Computed values

When Ag_In (next to 4 Au and 2 Ni) in NiAu5In4 (P-1) (1-in-12 replacement) is calculated with DFT-r2SCAN (remark: doubtful), the substitutional energy is 0.91 eV. When Ir_Ge in hexagonal GeSb4Te7 (1-in-4 replacement) is calculated with rVV10, the substitutional energy is 1.06 eV.